Calculated properties

Ba$_{3}$Ta$_{2}$VO$_{9}$ (P$\bar{3}$m1) by r2SCAN+U => average volume per atom 14 Å3/atom
Ca$_{3}$Te$_{2}$Se (Immm), conduction electrons by r2SCAN + spin-orbit coupling => 300 K Seebeck coefficient when doped to 1e+18 carriers per cubic centimeter -490 μV/K, 300 K Seebeck coefficient when doped to 1e+19 carriers per cubic centimeter -295 μV/K, 300 K Seebeck coefficient when doped to 1e+20 carriers per cubic centimeter -122 μV/K, 300 K Seebeck coefficient when doped to 1e+21 carriers per cubic centimeter -29 μV/K
ordered Hg$_{0.25}$Cd$_{0.75}$S (P$\bar{4}$3m), positive charge carriers (holes) by HSE06 + spin-orbit coupling => 300 K Seebeck coefficient when doped to 1e+18 carriers per cubic centimeter 581 μV/K, 300 K Seebeck coefficient when doped to 1e+19 carriers per cubic centimeter 384 μV/K, 300 K Seebeck coefficient when doped to 1e+20 carriers per cubic centimeter 198 μV/K, 300 K Seebeck coefficient when doped to 1e+21 carriers per cubic centimeter 61 μV/K
TaO(PO4) (P4/n) by DFT (r2SCAN) => highest polar longitudinal optical phonon frequency 1238 1/cm
ordered FeSe$_{1.5}$S$_{0.5}$ (Pm) by DFT (r2SCAN) (remark: signs depend on the cell's orientation) => piezoelectric strain coefficient d$_{11}$ -0.1 pC/N, piezoelectric strain coefficient d$_{12}$ 0.7 pC/N, piezoelectric strain coefficient d$_{13}$ 0.1 pC/N, piezoelectric strain coefficient d$_{15}$ 0.5 pC/N, piezoelectric strain coefficient d$_{24}$ 0.5 pC/N, piezoelectric strain coefficient d$_{26}$ 0.3 pC/N
YGaIrO$_{6}$ (P$\bar{3}$1c), at 600 kelvin by DFT (r2SCAN) => percentage ratio of third-order to harmonic forces under classical thermal sampling 21, four-phonon share of heat-carrying phonon scattering in per cent 6, percentage of κ$_{lat}$ carried by phonon coherences 13
gamma-Zn$_{3}$(PO$_{4}$)$_{2}$, conduction electrons by r2SCAN + spin-orbit coupling => 900 K Seebeck coefficient when doped to 1e+18 carriers per cubic centimeter -532 μV/K, 900 K Seebeck coefficient when doped to 1e+19 carriers per cubic centimeter -336 μV/K, 900 K Seebeck coefficient when doped to 1e+20 carriers per cubic centimeter -154 μV/K
MnNbVSe$_{4}$ (Cm) by DFT (r2SCAN) (remark: has imaginary modes; without LO-TO splitting) => highest phonon wavenumber at q = 0 (without LO–TO splitting) 291 1/cm